First-principles data

r2SCAN meta-GGA run on EuNiGe (space group P21/c) finished: magnetic moment per atom = 2.3 Bohr magnetons per atom
r2SCAN meta-GGA run on Co2SbTe3 (space group Pm) finished: magnetic moment per atom = 0.2 Bohr magnetons per atom
r2SCAN meta-GGA run on La8CoAu2 (space group C2/m) finished: magnetic moment per atom = 0.1 Bohr magnetons per atom
r2SCAN meta-GGA run on Hf2Mn (space group Fd-3m) finished: magnetic moment per atom = 0.0 Bohr magnetons per atom
r2SCAN+rVV10 run on Gd3BiO4Br4 (space group Amm2) finished: magnetic moment per atom = 0.0 Bohr magnetons per atom
r2SCAN+U run on CuMg14NiO16 (space group Pmmm) finished: magnetic moment per atom = 0.0 Bohr magnetons per atom
r2SCAN meta-GGA run on CaMn3Ge2 (space group P63/mmc) finished: magnetic moment per atom = 0.5 Bohr magnetons per atom
r2SCAN meta-GGA run on HfV6Sn4 (space group R-3m) finished: magnetic moment per atom = 0.0 Bohr magnetons per atom
r2SCAN+rVV10 run on NpI5 (space group P-1) finished: magnetic moment per atom = 0.0 Bohr magnetons per atom
r2SCAN meta-GGA run on LaFe3Al9 (space group C2/m) finished: magnetic moment per atom = 0.4 Bohr magnetons per atom
r2SCAN meta-GGA run on V2WAl (space group Ama2) finished: magnetic moment per atom = 0.2 Bohr magnetons per atom
r2SCAN meta-GGA run on Cs2KSnF8 (space group P2/m) finished: magnetic moment per atom = 0.1 Bohr magnetons per atom
r2SCAN meta-GGA run on La2CoGe (space group P21/m) finished: magnetic moment per atom = 0.0 Bohr magnetons per atom
r2SCAN meta-GGA run on K2CuSi4O10 (space group P21/m) finished: magnetic moment per atom = 0.0 Bohr magnetons per atom
r2SCAN+rVV10 run on CuHgMnSnSe4 (space group I-4) finished: magnetic moment per atom = 0.0 Bohr magnetons per atom
r2SCAN+U run on Tl2PuO2F4 (space group C2/m) finished: magnetic moment per atom = 0.2 Bohr magnetons per atom
r2SCAN+rVV10 run on Y8Bi3Sb3 (space group C2) finished: magnetic moment per atom = 0.4 Bohr magnetons per atom
r2SCAN meta-GGA run on CrPd4Pt (space group Pmmm) finished: magnetic moment per atom = 0.0 Bohr magnetons per atom
r2SCAN meta-GGA run on Ni8Cu (space group I4/mmm) finished: magnetic moment per atom = 0.6 Bohr magnetons per atom
r2SCAN meta-GGA run on Ti2Ni9Pd (space group P4/mmm) finished: magnetic moment per atom = 0.2 Bohr magnetons per atom
r2SCAN meta-GGA run on Ti6Mo2Zn (space group C2/m) finished: magnetic moment per atom = 0.4 Bohr magnetons per atom
r2SCAN+rVV10 run on FrZnAmTe3 (space group Cmcm) finished: magnetic moment per atom = 0.0 Bohr magnetons per atom
r2SCAN+U run on KCo3Fe(PO4)3 (space group Pnnm) finished: magnetic moment per atom = 0.3 Bohr magnetons per atom
r2SCAN+U run on V2O3F2 (space group P-1) finished: magnetic moment per atom = 0.3 Bohr magnetons per atom
r2SCAN meta-GGA run on SrFe2P4 (space group I4/mmm) finished: magnetic moment per atom = 0.0 Bohr magnetons per atom
r2SCAN+U run on Li3SnV4O12 (space group P1) finished: magnetic moment per atom = 0.1 Bohr magnetons per atom
r2SCAN meta-GGA run on TiV2Fe3 (space group P4/mmm) finished: magnetic moment per atom = 0.3 Bohr magnetons per atom
r2SCAN meta-GGA run on Y8MgAg2 (space group C2/m) finished: magnetic moment per atom = 0.0 Bohr magnetons per atom
r2SCAN meta-GGA run on Ti3VPt12 (space group P4/mmm) finished: magnetic moment per atom = 0.1 Bohr magnetons per atom
r2SCAN meta-GGA run on CaN2 (space group I4/mmm) finished: magnetic moment per atom = 0.0 Bohr magnetons per atom
r2SCAN+rVV10 run on NiIrSe4 (space group C2/m) finished: magnetic moment per atom = 0.0 Bohr magnetons per atom
r2SCAN meta-GGA run on B2 MnNi (space group Pm-3m) finished: magnetic moment per atom = 2.4 Bohr magnetons per atom